Simulation summary

- IrCoSi4 (space group R-3m): AM05 DOS near EF (about ±0.4 eV) 0.342 states/eV per atom
- tetragonal Ru4CoPtAl6 (space group P4/mmm), -1% biaxial strain in the (001) plane: GGA-PBEsol DOS near EF (about ±0.4 eV) 0.587 states/eV per atom, E_strain 2.906 meV/atom, avg. in-plane stress (+ = tension) -3.609 GPa
- AgGe2Te3 (space group C2/c), +2% biaxial strain in the (010) plane: SCAN+rVV10 DOS near EF (about ±0.4 eV) 0.451 states/eV per atom
- La2PdGa3 (space group Fmmm): vdW-DF-C09 DOS near EF (about ±0.4 eV) 0.795 states/eV per atom